Simulation summary

Formula & System & Functional & Remark & Core-level Co 2p3/2 binding energy (from the Fermi level, calibrated to one measured line) [eV] \\
\hline
clean (0001) surface of cobalt & surface Co atom (bonded to H and 9 Co, and to Si of the adsorbate; 0.1 Å above the adsorbate-free surface's top heavy atom; one of 6 alike) beside intact adsorbed trisilylamine, adsorption density 1.19 nm⁻² & PBEsol ΔSCF on r2SCAN+rVV10 geometries & its lab check passed, but had no case like this; its calibration, in a metal, may not carry over; at best metastable, as a reacted form is lower; about the mean of a spin-split line & 778.36 \\